Relaxed structures from a DFT study of Mg on Ga's site next to interstitial F in GaN (P63mc)

They can include metastable forms, forms that only their symmetry keeps from distorting, and reference structures, such as a clean host or a free molecule. Many lattices were held, and may come from another functional. Learned potentials proposed many of the starting structures, and made any amorphous part.

A supercell with the defect (1 F, 35 Ga, 1 Mg and 36 N atoms), relaxed in r2SCAN:
73
Lattice="-7.9599 2.7574 5.1846 7.9599 -2.7574 5.1846 4.7759 8.2721 5.1846" pbc="T T T"
N -0.043 1.854 1.926
Ga 1.498 0.872 2.535
Ga -1.605 0.906 2.585
N 4.937 0.825 4.383
Mg 3.185 1.835 4.415
N 3.179 3.821 4.45
N 6.373 -1.868 4.541
N -1.613 0.909 4.533
N 1.459 0.857 4.452
N 0.014 3.672 4.535
N -3.151 3.659 4.68
Ga 4.788 -0.897 5.161
Ga -3.191 1.785 5.194
Ga -0.005 1.824 5.165
Ga 6.354 1.809 5.163
Ga -1.539 4.614 5.192
Ga 1.611 4.603 5.164
Ga 4.757 4.589 5.164
Ga 3.187 7.337 5.174
F 3.588 1.623 6.22
N 4.77 -0.899 7.14
N -3.19 1.781 7.115
N -0.011 1.838 7.134
N 6.35 1.823 7.143
N -1.537 4.621 7.114
N 1.602 4.602 7.131
N 4.766 4.582 7.13
N 7.948 4.597 7.129
N 3.184 7.346 7.128
N 6.361 7.317 7.114
N -0.005 7.368 7.131
N -4.779 4.597 7.233
N 3.175 1.843 7.646
Ga -3.084 3.621 7.678
Ga -4.776 6.539 7.72
Ga -1.602 0.899 7.78
Ga 7.967 0.923 7.772
Ga 0.018 3.679 7.78
Ga 6.365 3.67 7.761
Ga 9.539 3.694 7.782
Ga -1.581 6.438 7.789
Ga 4.772 6.426 7.773
Ga 7.95 6.428 7.788
Ga 1.582 6.451 7.764
Ga -0.006 9.204 7.762
Ga 1.49 0.874 7.86
Ga 4.892 0.85 7.949
Ga 3.181 3.788 7.865
N 0.028 3.68 9.724
N 6.376 3.678 9.71
N 9.533 3.7 9.729
N -1.595 6.424 9.738
N 1.587 6.443 9.714
N 4.768 6.414 9.72
N 7.952 6.451 9.737
N -3.172 9.196 9.72
N -0.01 9.187 9.71
N 1.585 0.92 9.797
N 3.188 3.686 9.801
Ga 6.35 7.377 10.348
Ga 3.186 1.838 10.439
Ga -0.03 1.85 10.362
Ga 1.578 4.617 10.368
Ga 4.805 4.6 10.367
Ga 7.955 4.615 10.363
Ga -0.009 7.35 10.362
Ga 3.186 7.345 10.357
Ga -1.594 10.088 10.366
N 1.562 4.626 12.299
N 4.814 4.611 12.3
N 3.185 7.339 12.312
N 6.363 7.372 12.314
Ga 4.778 6.433 12.959

A supercell with the defect (1 F, 35 Ga, 1 Mg and 36 N atoms), relaxed in HSE06:
73
Lattice="-7.9599 2.7574 5.1846 7.9599 -2.7574 5.1846 4.7759 8.2721 5.1846" pbc="T T T"
N -0.043 1.854 1.927
Ga 1.496 0.869 2.531
Ga -1.605 0.906 2.585
N 4.936 0.826 4.387
N 1.454 0.853 4.444
Mg 3.183 1.837 4.4
N 3.181 3.828 4.442
N 6.374 -1.867 4.541
N -1.613 0.909 4.534
N 0.015 3.672 4.536
N -3.152 3.659 4.678
Ga 4.788 -0.896 5.159
Ga -3.191 1.786 5.195
Ga -0.002 1.821 5.163
Ga 6.354 1.808 5.161
Ga -1.539 4.613 5.193
Ga 1.613 4.603 5.162
Ga 4.756 4.59 5.163
Ga 3.187 7.339 5.173
F 3.515 1.657 6.225
N 4.77 -0.898 7.142
N -3.187 1.781 7.116
N -0.004 1.835 7.136
N 6.349 1.823 7.144
N -1.535 4.619 7.114
N 1.607 4.599 7.133
N 4.764 4.581 7.132
N 7.948 4.596 7.13
N 3.185 7.346 7.129
N 6.362 7.314 7.115
N -0.003 7.367 7.132
N -4.778 4.596 7.233
N 3.183 1.838 7.626
Ga -3.08 3.619 7.683
Ga -4.774 6.542 7.716
Ga -1.599 0.899 7.779
Ga 7.968 0.922 7.771
Ga 0.021 3.677 7.779
Ga 6.365 3.67 7.762
Ga 9.54 3.694 7.781
Ga -1.58 6.437 7.787
Ga 1.584 6.449 7.763
Ga 4.773 6.425 7.773
Ga 7.952 6.428 7.787
Ga -0.005 9.203 7.762
Ga 1.493 0.872 7.87
Ga 3.183 3.786 7.874
Ga 4.894 0.849 7.95
N 0.029 3.68 9.724
N 6.377 3.677 9.712
N 9.534 3.7 9.73
N -1.595 6.425 9.738
N 1.587 6.442 9.715
N 4.768 6.413 9.72
N 7.953 6.45 9.737
N -3.171 9.198 9.721
N -0.009 9.186 9.712
N 1.587 0.918 9.803
N 3.189 3.685 9.806
Ga 6.351 7.378 10.347
Ga -0.029 1.85 10.362
Ga 3.187 1.837 10.442
Ga 1.578 4.617 10.369
Ga 4.806 4.601 10.368
Ga 7.956 4.615 10.362
Ga -0.009 7.349 10.361
Ga 3.186 7.344 10.356
Ga -1.593 10.085 10.367
N 1.562 4.626 12.299
N 4.815 4.612 12.3
N 3.186 7.339 12.313
N 6.365 7.374 12.316
Ga 4.78 6.434 12.958

A supercell with the defect (1 F, 35 Ga, 1 Mg and 36 N atoms), relaxed in PBEsol:
73
Lattice="-7.9599 2.7574 5.1846 7.9599 -2.7574 5.1846 4.7759 8.2721 5.1846" pbc="T T T"
N -0.044 1.855 1.925
Ga 1.493 0.869 2.532
Ga -1.605 0.906 2.586
N 4.939 0.824 4.386
N 1.449 0.853 4.449
Mg 3.176 1.841 4.405
N 3.178 3.833 4.447
N 6.373 -1.868 4.542
N -1.615 0.908 4.533
N 0.015 3.672 4.536
N -3.15 3.658 4.687
Ga 4.787 -0.898 5.163
Ga -3.193 1.783 5.196
Ga -0.009 1.823 5.166
Ga 6.356 1.808 5.165
Ga -1.538 4.615 5.194
Ga 1.609 4.607 5.164
Ga 4.757 4.591 5.165
Ga 3.187 7.338 5.174
F 3.608 1.61 6.214
N 4.771 -0.9 7.142
N -3.19 1.78 7.118
N -0.011 1.838 7.134
N 6.351 1.822 7.145
N -1.536 4.621 7.115
N 1.602 4.603 7.131
N 4.766 4.582 7.129
N 7.947 4.598 7.129
N 3.184 7.346 7.128
N 6.361 7.315 7.113
N -0.005 7.367 7.131
N -4.78 4.597 7.232
N 3.18 1.84 7.637
Ga -3.083 3.62 7.678
Ga -4.775 6.545 7.717
Ga -1.6 0.899 7.782
Ga 7.968 0.923 7.772
Ga 0.019 3.679 7.78
Ga 6.365 3.669 7.762
Ga 9.539 3.695 7.782
Ga -1.582 6.438 7.79
Ga 4.771 6.425 7.774
Ga 7.95 6.429 7.79
Ga 1.582 6.451 7.764
Ga -0.005 9.203 7.763
Ga 1.495 0.876 7.858
Ga 3.182 3.783 7.863
Ga 4.895 0.849 7.958
N 0.028 3.68 9.723
N 6.376 3.678 9.71
N 9.531 3.703 9.73
N -1.596 6.424 9.739
N 1.586 6.443 9.714
N 4.767 6.413 9.719
N 7.951 6.453 9.738
N -3.171 9.198 9.72
N -0.011 9.187 9.71
N 1.586 0.92 9.796
N 3.188 3.686 9.8
Ga 6.348 7.376 10.349
Ga 3.185 1.837 10.438
Ga -0.03 1.85 10.361
Ga 1.578 4.617 10.367
Ga 4.805 4.599 10.366
Ga 7.954 4.617 10.364
Ga -0.01 7.349 10.362
Ga 3.185 7.344 10.357
Ga -1.594 10.088 10.365
N 1.561 4.628 12.297
N 4.815 4.612 12.298
N 3.184 7.339 12.312
N 6.363 7.372 12.314
Ga 4.779 6.435 12.959

A supercell with the defect (1 F, 35 Ga, 1 Mg and 36 N atoms), relaxed in RPBE:
73
Lattice="-7.9599 2.7574 5.1846 7.9599 -2.7574 5.1846 4.7759 8.2721 5.1846" pbc="T T T"
N -0.045 1.856 1.925
Ga 1.492 0.869 2.532
Ga -1.606 0.905 2.585
N 4.935 0.826 4.38
Mg 3.181 1.838 4.394
N 6.371 -1.869 4.542
N -1.612 0.909 4.533
N 1.459 0.859 4.453
N 0.016 3.671 4.535
N 3.179 3.82 4.45
N -3.15 3.658 4.692
Ga 4.786 -0.895 5.163
Ga -3.193 1.78 5.194
Ga -0.005 1.824 5.165
Ga 6.352 1.808 5.166
Ga -1.535 4.617 5.192
Ga 1.611 4.602 5.164
Ga 4.756 4.587 5.165
Ga 3.187 7.336 5.174
F 3.599 1.616 6.212
N 4.771 -0.899 7.14
N -3.191 1.777 7.116
N -0.012 1.839 7.133
N 6.35 1.822 7.144
N -1.534 4.624 7.114
N 1.602 4.602 7.13
N 4.766 4.581 7.129
N 7.948 4.598 7.129
N 3.185 7.345 7.127
N 6.362 7.314 7.113
N -0.006 7.368 7.131
N -4.782 4.598 7.236
N 3.174 1.843 7.652
Ga -3.083 3.621 7.669
Ga -4.775 6.546 7.716
Ga -1.601 0.899 7.781
Ga 7.968 0.923 7.772
Ga 0.019 3.679 7.781
Ga 6.366 3.669 7.759
Ga 9.539 3.696 7.783
Ga -1.581 6.438 7.793
Ga 4.772 6.424 7.773
Ga 7.949 6.428 7.793
Ga 1.582 6.45 7.763
Ga -0.005 9.204 7.76
Ga 1.489 0.875 7.858
Ga 3.181 3.788 7.864
Ga 4.896 0.848 7.96
N 0.027 3.681 9.724
N 6.377 3.678 9.707
N 9.531 3.7 9.731
N -1.596 6.423 9.742
N 1.586 6.445 9.713
N 4.769 6.414 9.72
N 7.952 6.453 9.74
N -3.171 9.196 9.72
N -0.011 9.186 9.708
N 1.585 0.92 9.799
N 3.188 3.687 9.804
Ga 6.35 7.38 10.349
Ga 3.184 1.838 10.441
Ga -0.032 1.851 10.36
Ga 1.577 4.619 10.367
Ga 4.807 4.6 10.366
Ga 7.954 4.616 10.364
Ga -0.01 7.35 10.362
Ga 3.186 7.344 10.357
Ga -1.594 10.086 10.365
N 1.56 4.629 12.298
N 4.817 4.611 12.299
N 3.185 7.339 12.312
N 6.363 7.373 12.313
Ga 4.779 6.434 12.959
